{"formula": "L10 PdPt", "sg": "P4/mmm", "xc": "r2SCAN", "ΔE_mix vs. Fm-3m Pd and Fm-3m Pt [meV atom⁻¹]": -37.23}